Calculated properties

| Compound | Space group | Theory | Field gradient Vzz (Sc) [×10²¹ V/m²] | Field gradient's asymmetry (Sc) | Quadrupole coupling size (Sc) [MHz] | Highest NQR line (Sc) [MHz] |
|---|---|---|---|---|---|---|
| Al2 Sc1 Zr3 | Pnma | DFT (r2SCAN) | -1.50 | 0.82 | 7.96 | 1.58 |